Task: estimate the RPBE//rev-vdW-DF2 result for the reaction Ru(acac)2(CO)2(g) + SiCl4(g) + 9 H2(g) → RuSi(s) + 5 C2H4(g) + 2 CO(g) + 4 HCl(g) + 4 H2O(g) (acac: acetylacetonate) (remark: this method missed its lab check, putting depositions too far uphill).
Answer: electronic reaction energy 2.64 eV, reaction free energy with each gas at 1 bar (200 °C) -0.61 eV, reaction free energy with each gas at 1 bar (300 °C) -1.43 eV and reaction free energy with each gas at 1 bar (400 °C) -2.22 eV

Q: What does rev-vdW-DF2//r2SCAN+rVV10 give for the reaction OH(surface) + 1/2 Cl2(g) → Cl(surface) + 1/2 O2(g) + 1/2 H2(g) on α-cristobalite SiO$_{2}$(101) with 4.9 single silanols per nm², in which 1.2 OH per nm² have been replaced by Cl (cell area 1.63 nm²) (remark: not checked against measurements)?
A: The mean reaction energy (from zero up to this coverage) is 1.73 eV.

Q: What does HSE06 on r2SCAN geometries give for an In atom (bonded to 6 O; 3.25 Å from the defect) at an O vacancy holding two H (charge +2; as one H on metal and a hydroxyl; the missing O was bonded to 3 In; nearest metals In at 1.8 Å, In at 2.2 Å, In at 2.3 Å, In at 3.7 Å and In at 3.7 Å) in amorphous In-Ga oxide (In:Ga = 3:1) (remark: such values missed their lab check, which had only other elements; a learned potential made the glass)?
A: The quadrupole coupling C_Q of ¹¹⁵In is 150 MHz.

Q: What does r2SCAN+rVV10 give for the Mo monomer on Ta(110) with a quarter of the first-layer atoms replaced by Pd (remark: the added element's arrangement is assumed)?
A: The distance to the nearest Ta atom (at its lowest site) is 2.42 Å, the height above the clean surface's outermost atom (at its lowest site) is 1.37 Å, the Bader charge (at its lowest site) is -0.33 e and the magnitude of its Hirshfeld spin moment (at its lowest site) is 0.00 μB.

Task: estimate the r2SCAN with HSE06 band edges result for a Se substitutional on O in zirconium dioxide in P4$_{2}$/nmc (Δμ$_{i}$ = 0 for all elements, relative to the elemental phases) (remark: not checked against measurements).
Answer: formation energy with Fermi level in mid gap 7.13 eV and most stable charge with Fermi level in mid gap 0.00 e

Task: estimate the PBEsol result for wz-Al$_{0.67}$Sc$_{0.33}$N with a cation-site La concentration of 8.33% ((0001) film, biaxial strain ε = +1%, one quasi-random cation arrangement in an Al$_{28}$Sc$_{16}$La$_{4}$N$_{48}$ cell) (remark: the same calculation in r2SCAN+rVV10 missed its lab check).
Answer: optical permittivity perpendicular to c 5.98 and optical permittivity along c 6.18

Task: estimate the HSE06 on r2SCAN geometries result for an O atom (bonded to 3 Ga; 3.60 Å from the defect) at an O vacancy (charge 0; the missing O was bonded to 3 Ga; nearest metals Ga at 1.3 Å, Ga at 1.8 Å, Ga at 1.9 Å, Ga at 3.2 Å and Ga at 3.4 Å) in amorphous Ga$_{2}$O$_{3}$ (remark: such values missed their lab check; a learned potential made the glass; includes a lasting rearrangement of the glass).
Answer: quadrupole coupling C_Q of ¹⁷O 6.15 MHz

Q: What does PBEsol on r2SCAN geometries give for Al migration by the interstitial mechanism in MoSi2 in I4/mmm (remark: not checked against measurements)?
A: The migration barrier (within the (001) plane) is 0.93 eV and the upper bound on the migration barrier (in all three dimensions) is 3.41 eV.

Q: What does transition-state theory on ωB97M-V//r2SCAN+rVV10 give for the reaction N-H* + Hf(MeCp)2Me(OMe) → N-Hf(MeCp)2Me* + MeOH (Hf(MeCp)2Me(OMe) = methoxo(methyl)bis(methylcyclopentadienyl)hafnium) at a full inhibitor layer of acetylacetone (enol) (bound by Hacac + NH2* → C5H7O2* + NH3; 3.4 per nm²), less one molecule per cell, on amorphous Si3N4 with 4.3 NH2 and 4.3 NH per nm² (1.16 nm² cell, gas at 10 Pa) (remark: not checked against measurements; a higher saddle may lie on the way; a spectator ligand has slipped on or left its metal; its edge-sharing tetrahedra may be unusually reactive; one patch of a glass that a learned potential made; the slab has a lower form; with estimated vibrations)?
A: The log10 of the rate constant of the reaction from the adsorbed state in s⁻¹ (250 °C) is -21.8.

Task: estimate the RPBE//rev-vdW-DF2 result for the reaction CH3NCH2* → CH3NCH* + H* on Si-terminated NbSi2(10-12).
Answer: activation barrier from the adsorbed reactant 0.78 eV and energy of the transition state relative to the gas-phase reactant -0.09 eV

Task: estimate the r2SCAN molecular dynamics result for the recoil ejection of F from the surface of H-terminated Si(100)-(2×1) (initially one H per dimer atom) with 3.4 H atoms per nm² replaced by F (PKA: outermost F with 1 F–Si bond to the surface, direction: outward normal, cell: 1.18 nm², temperature: 0 K) (remark: not checked against measurements).
Answer: outward kinetic energy left to the F once it has escaped (estimated after a recoil of 6.824 eV) 0.16 eV and outward kinetic energy left to the F once it has escaped (estimated after a recoil of 8.421 eV) 2.05 eV

Task: estimate the HSE06+rVV10 on r2SCAN+rVV10 geometries result for a single W atom on freestanding graphene containing a 21.8° tilt grain boundary composed of 5-7 rings (remark: the same calculation in r2SCAN+rVV10 missed its lab check).
Answer: binding energy (at its deepest site, against the free atom, positive if bound) 1.19 eV, energy relative to the free atom (at the transition state for passing through) 2.19 eV, energy relative to an adatom on the pristine sheet (at its deepest site) -0.63 eV and energy relative to an adatom on the pristine sheet (at the transition state for passing through) 2.74 eV

Task: estimate the r2SCAN-D4//ωB97X-D3(BJ) result for the gas-phase dissociative ionization e⁻ + SiCl(OMe)3 → SiCl(OMe)2 + OCH3⁺ (rearranged) + 2 e⁻ (remark: not checked against measurements).
Answer: thermochemical threshold energy at 0 K 12.32 eV

Task: estimate the ωB97M-V without VV10//ωB97X-D3(BJ) result for gaseous HfCl3(NHtBu) (name: (tert-butylamido)trichlorohafnium).
Answer: dipole moment 3.50 D

Task: estimate the ωB97X-D3(BJ) result for gaseous SnO(OH)⁺ (singlet, rearranged, cation of: hydroxooxotin).
Answer: zero-point energy 0.461 eV

Task: estimate the DD-RSH-CAM + a hydrogenic model with r2SCAN's band mass result for a Hf substitutional on Sb in rhombohedral antimony(III) telluride (remark: an unsure finite-size correction; spin-orbit coupling matters here, and is left out; less sure for a partly filled d or f shell; this method missed its lab check).
Answer: transition level above valence band (+1/0) 0.28 eV and transition level below conduction band (+1/0) 0.00 eV

Q: What does LC-ωPBE-D3(BJ)/SMD//B3LYP-D4 give for NH$_{3}$-mediated Si–Ge bond hydrolysis in Si(GeH$_{3}$)(OH)$_{2}$–GeH$_{3}$ (SiGe cluster model) in water (extra explicit waters: 3, etchant: 1 M, mechanism: associative, path: alternative to the lowest found) (remark: this method missed its lab check; ωB97M-V's barriers for Ge and SiGe are far above those from measured etch rates)?
A: The Gibbs energy barrier at 25 °C (largest rise from the reactants or any minimum reached first) is 60.4 kJ/mol.

Task: estimate the r2SCAN-D4//ωB97X-D3(BJ) result for the gas-phase dissociative electron attachment e⁻ + (CF3CO)2O → CF3C(O)OCO⁻ (as loosely held pieces) + CF3 (parent molecule: trifluoroacetic anhydride) (remark: not checked against measurements).
Answer: thermochemical threshold energy at 0 K -0.32 eV

Task: estimate the HSE06 result for La on W's site in 2H-WSe2 in P63/mmc (remark: a charge may not be stable; not checked against measurements).
Answer: lowest stable charge -3 e

Q: What does B2GP-PLYP-D3(BJ)//ωB97X-D3(BJ) give for the gas-phase dissociative ionization e⁻ + TeH(OSiMe3) → TeH⁺ + OSiMe3 + 2 e⁻ (remark: not checked against measurements)?
A: The thermochemical threshold energy at 0 K is 11.69 eV.

Task: estimate the PBE0-D3(BJ) result for the gas-phase reaction LaCp3(C2H4) → LaCp3 + C2H4 (remark: not checked against measurements).
Answer: bond dissociation enthalpy at 298 K 33.8 kJ/mol and reaction entropy at 298 K and 1 bar 130 J/(mol K)

Q: What does LAK on r2SCAN geometries give for an O atom (bonded to 2 Ga and 1 Zn; to 1 In and 2 Ga without the defect; 1.82 Å from the defect) at interstitial H (charge +1; as a hydroxyl; nearest metals In at 2.5 Å, Ga at 2.7 Å, In at 2.7 Å, In at 2.9 Å and Ga at 2.9 Å) in amorphous In-Ga-Zn oxide (In:Ga:Zn = 2:1:2) (remark: such values missed their lab check; a learned potential made the glass)?
A: The quadrupole coupling C_Q of ¹⁷O is 2.31 MHz.

Task: estimate the rev-vdW-DF2 result for NO adsorbed on the clean Ir(111) surface (coverage 0.98 × 10¹⁴ cm⁻², molecular state) (remark: the same calculation in r2SCAN+rVV10 missed its lab check).
Answer: adsorption energy (negative if bound) -2.14 eV

Q: What does DD-PBE0 on HSE06 geometries give for Cr on In's site in bixbyite In2O3 in Ia-3 (charge 0, spin 3/2, on the In site with 6 O at a mean 2.18 Å, about S6 symmetry, nucleus: In with 6 O at 2.13 to 2.23 Å, 3.31 Å from the atom with the most spin, mean of 6 alike)?
A: The quadrupole coupling eQVzz/h of ¹¹⁵In is 123 MHz and the net spin on the atom (in its Voronoi cell) is 0.005 electrons.